Simulation summary

Compound  System  Functional  Remark  Nuclear quadrupole coupling constant C_Q of ¹⁷O [MHz]
amorphous InGaZnO$_4$  O atom (bonded to 1 In, 1 Ga and 1 Zn at 1.84 to 2.13 Å) (the higher in coupling of 2 such), quenched structure 5, no defects  HSE06 on r²SCAN geometries  such values missed their lab check; a learned potential made the glass  4.05